First-principles data

Q: What does mTASK give for tetragonal Fe2Co9Cu [No. 123]?
A: The density of states within about 0.4 eV of the Fermi level is 0.673 states/eV per atom, the spin polarisation near the Fermi level is -70.32 % and the largest spin moment on one atom is 2.845 μB.

Q: What does optB86b-vdW give for monoclinic Mo5CrN6 [No. 12]?
A: The density of states within about 0.4 eV of the Fermi level is 0.570 states/eV per atom, the spin polarisation near the Fermi level is 11.06 % and the largest spin moment on one atom is 2.649 μB.

Q: What does GGA-PBEsol give for HfTiPt2Cu2In2 [I-4] (on the lattice of HfTiNi2Cu2In2)?
A: The density of states within about 0.4 eV of the Fermi level is 0.478 states/eV per atom.

Task: estimate the vdW-DF2 result for monoclinic Ba2AgB2Se6 [No. 12].
Answer: density of states within about 0.4 eV of the Fermi level 0.228 states/eV per atom

Q: What does MS-PBEl give for monoclinic Li3Au8 [No. 12] (using the Pd3Au8 cell parameters)?
A: The density of states within about 0.4 eV of the Fermi level is 0.260 states/eV per atom.

Q: What does HSE give for MoAsP [Pca21] (+2% biaxial strain in the (001) plane, other dimensions held)?
A: The density of states within about 0.4 eV of the Fermi level is 0.147 states/eV per atom, the energy relative to the unstrained cell is 16.33 meV/atom and the mean in-plane stress, positive in tension is 7.969 GPa.

Q: What does optB88-vdW give for trigonal Si9C7 [No. 156] (using the Ge9C7 cell parameters) (remark: doubtful: a control may not isolate what it is meant to, or may not be quite as described)?
A: The density of states within about 0.4 eV of the Fermi level is 0.173 states/eV per atom.

Q: What does r²SCAN give for MnPd6In [I4mm]?
A: The density of states within about 0.4 eV of the Fermi level is 0.659 states/eV per atom, the spin polarisation near the Fermi level is -5.38 % and the largest spin moment on one atom is 4.150 μB.

Task: estimate the LDA result for monoclinic HfZrTiN3 [No. 10].
Answer: density of states within about 0.4 eV of the Fermi level 0.352 states/eV per atom

Q: What does v2-sregTM give for InSb [Pmna] (-1.5% uniaxial strain along [001])?
A: The density of states within about 0.4 eV of the Fermi level is 0.523 states/eV per atom.

Q: What does r²SCAN give for monoclinic CoCu11 [No. 12] ((010) biaxial strain, ε = +1.5%)?
A: The density of states within about 0.4 eV of the Fermi level is 0.335 states/eV per atom, the spin polarisation near the Fermi level is -14.57 %, the largest spin moment on one atom is 1.903 μB and the mean in-plane stress, positive in tension is 4.183 GPa.

Q: What does LDA give for monoclinic Cu4Ag2Al9 [No. 5]?
A: The density of states within about 0.4 eV of the Fermi level is 0.316 states/eV per atom.

Task: estimate the SOGGA result for trigonal W3ReS7Te [No. 156].
Answer: density of states within about 0.4 eV of the Fermi level 0.322 states/eV per atom

Q: What does MS-PBEl give for rhombohedral Lu3Fe2Co6Ni [No. 166]?
A: The density of states within about 0.4 eV of the Fermi level is 0.730 states/eV per atom, the spin polarisation near the Fermi level is -47.61 % and the largest spin moment on one atom is 2.635 μB.

Q: What does r²SCAN give for monoclinic In6N2P3Sb [No. 6]?
A: The density of states within about 0.4 eV of the Fermi level is 0.083 states/eV per atom.

Task: estimate the LDA result for NaPdAu3C6N6 [P312] (remark: doubtful: the average over energy may be far from the value at the Fermi level itself, and can even change the other way).
Answer: density of states within about 0.4 eV of the Fermi level 0.332 states/eV per atom

Q: What does LDA give for orthorhombic HfRhP [No. 62] ((001) biaxial strain, ε = +3%) (remark: doubtful)?
A: The density of states within about 0.4 eV of the Fermi level is 0.258 states/eV per atom.

Q: What does revTPSS give for Ni2Cu7Sn3 [P3m1] (at 20 GPa)?
A: The density of states within about 0.4 eV of the Fermi level is 0.285 states/eV per atom.

Q: What does TM give for rhombohedral Y3MoO6 [No. 148] (remark: doubtful: a missing or small moment may come from starting with too little spin, or none)?
A: The density of states within about 0.4 eV of the Fermi level is 0.592 states/eV per atom.

Task: estimate the optB88-vdW result for La8As2Te4SeS [C2/m].
Answer: density of states within about 0.4 eV of the Fermi level 0.433 states/eV per atom

Task: estimate the r²SCAN result for CoPtAgAl3 [I4/mmm].
Answer: density of states within about 0.4 eV of the Fermi level 0.217 states/eV per atom, spin polarisation near the Fermi level 10.70 % and largest spin moment on one atom 1.331 μB

Q: What does GGA-PBEsol give for tetragonal Np2Se5 [No. 137]?
A: The density of states within about 0.4 eV of the Fermi level is 1.780 states/eV per atom and the spin polarisation near the Fermi level is 91.84 %.

Q: What does r2SCAN+rVV10 give for MgCo2AsP [Fmm2] (I4mm order)?
A: The density of states within about 0.4 eV of the Fermi level is 0.600 states/eV per atom.

Q: What does WC give for VAu3 [Pm-3m] (spins up-up-down-down)?
A: The density of states within about 0.4 eV of the Fermi level is 1.244 states/eV per atom, the largest spin moment on one atom is 2.443 μB and the energy relative to the parallel start is 148.9 meV per V atom.

Task: estimate the SCAN result for monoclinic Sn3Ge7Si2 [No. 8].
Answer: density of states within about 0.4 eV of the Fermi level 0.100 states/eV per atom

Task: estimate the LDA result for trigonal ordered Ge0.25Sn0.75S1.5Te0.5 [No. 156].
Answer: density of states within about 0.4 eV of the Fermi level 0.276 states/eV per atom

Task: estimate the EV93 result for orthorhombic ordered Fr2PdSb0.25As0.75 [No. 44].
Answer: density of states within about 0.4 eV of the Fermi level 0.579 states/eV per atom

Q: What does GGA-PBEsol give for cubic AuGeSb [No. 198] (using the AuSnSb cell parameters)?
A: The density of states within about 0.4 eV of the Fermi level is 0.471 states/eV per atom.

Task: estimate the LDA result for Ru6Co6CuNi3 [Fmm2].
Answer: density of states within about 0.4 eV of the Fermi level 1.406 states/eV per atom, spin polarisation near the Fermi level -14.44 % and largest spin moment on one atom 1.363 μB

Task: estimate the GGA-PBEsol result for rhombohedral HfNb3O8 [No. 166] ((0001) biaxial strain, ε = +2%).
Answer: density of states within about 0.4 eV of the Fermi level 0.510 states/eV per atom, energy relative to the unstrained cell 7.531 meV/atom and mean in-plane stress, positive in tension 6.149 GPa

Q: What does r²SCAN give for FeCo9Pt2 [P3m1] (+3% biaxial strain in the (11-20) plane)?
A: The density of states within about 0.4 eV of the Fermi level is 0.791 states/eV per atom, the spin polarisation near the Fermi level is -66.31 % and the largest spin moment on one atom is 3.103 μB.

Task: estimate the r2SCAN-L result for trigonal Nb3MoSe2Te6 [No. 156] (uniaxial [1-100] strain of -1.5%).
Answer: density of states within about 0.4 eV of the Fermi level 0.682 states/eV per atom